According to r²SCAN, the Ca<sub>24</sub>PdSn<sub>3</sub>O<sub>32</sub> (100) surface (space group #38) has a surface energy of 0.75 J/m2.
According to r²SCAN, the CeIn(BO<sub>3</sub>)<sub>2</sub> (10-11) surface (space group #148) has a surface energy of 1.19 J/m2.
According to r²SCAN, the (111) surface of Er2Pt9Ga3 (space group C2/c) has a surface energy of 1.69 J/m2.
According to GGA-PBEsol, the TaNi<sub>2</sub>Be (10-12) surface (space group #194) (nonmagnetic calculation) has a surface energy of 2.82 J/m2.
At the r²SCAN level, the Zr<sub>5</sub>O<sub>6</sub>S<sub>4</sub> (001) surface (space group #139) shows a surface energy of 0.47 J/m2.
According to r²SCAN, the KBa<sub>3</sub>ZnTa<sub>3</sub>N<sub>8</sub> (001) surface (space group #14) (remark: perhaps lowered by a distortion) has a surface energy of 1.08 J/m2.
At the r²SCAN+rVV10 level, the LaGaN (111) surface (space group #63) shows a surface energy of 0.90 J/m2.
At the r²SCAN+rVV10 level, the HfTe<sub>4</sub> (001) surface (space group #125) shows a surface energy of 0.15 J/m2.